{"formula": "BiVO4", "sg": "C2/m", "xc": "r2SCAN0", "calculated energy band gap [eV]": 4.77}
{"formula": "Cd3Hg2S3Se2", "sg": "R3m", "xc": "r2SCAN", "electron effective mass [mₑ]": 0.05}
{"formula": "Cd2HgMg2S5", "sg": "R3m", "xc": "optB86b-vdW", "remark": "doubtful: it includes the strain energy of another functional's geometry", "heat of formation [eV atom⁻¹]": -0.94}
{"formula": "RbCsHg2As2", "sg": "P-3m1", "xc": "PBEsol", "heat of formation [eV atom⁻¹]": -0.37}
{"formula": "ordered InAs0.75Sb0.25", "sg": "R3m", "xc": "GFN1-xTB (tight binding)", "remark": "without LO-TO splitting", "ω_max(Γ) [cm-1]": 228}
{"formula": "LaScGa2", "sg": "P4/mmm", "case": "-1% uniaxial strain along [001]", "xc": "PET-MAD-S 1.6 (machine-learned potential)", "frequency of the lowest Γ-point optical mode (negative values denote imaginary frequencies) [cm-1]": 72.25}
{"formula": "Pb3HgSeTe3", "sg": "Amm2", "xc": "GFN1-xTB (tight binding)", "remark": "doubtful: it relaxed to a cell whose proportions differ from the given one's by over 8%", "shear modulus (VRH average) [GPa]": 41.28, "isotropic Young's modulus in the Voigt–Reuss–Hill (VRH) scheme [GPa]": 106.7, "ν (Hill average)": 0.292, "polycrystalline longitudinal sound velocity [km s⁻¹]": 3.873, "polycrystalline transverse sound velocity [km s⁻¹]": 2.099, "elastic-constant Debye temperature TD [K]": 228.4}
{"formula": "ordered In0.2Al0.8Sb", "sg": "Imm2", "xc": "r2SCAN+SOC", "remark": "doubtful: it includes the strain energy of another functional's geometry", "heat of formation [eV atom⁻¹]": -0.26}
{"formula": "ordered Ba0.25Ca0.75Ge2", "sg": "R32", "case": "-4.5% uniaxial strain along [0001]", "xc": "PET-MAD-S 1.6 (machine-learned potential)", "remark": "without LO-TO splitting", "ω_max(Γ) [cm-1]": 246}
{"formula": "CsKAuSb", "sg": "Ama2", "xc": "r2SCAN-L", "remark": "doubtful", "harmonic average of the effective mass of holes over crystal directions [mₑ]": 1.330}
{"formula": "BaSrCaMoO6", "sg": "F-43m", "xc": "DD-PBE0", "calculated energy band gap [eV]": 4.01}
{"formula": "NbMnRuIr", "sg": "F-43m", "case": "-0.5% biaxial strain in the (111) plane", "xc": "PBEsol", "density of states within about 0.2 eV of the Fermi energy [states/eV per atom]": 0.405, "avg. Fermi velocity vF [10⁵ m/s]": 4.197, "electron spin polarization in an energy window around EF [%]": 31.11, "highest spin moment of any atom [μ_B]": 3.674, "strain-induced change in total energy [meV/atom]": 1.077, "average in-plane stress (σxx + σyy)/2 (tensile > 0) [GPa]": -2.366}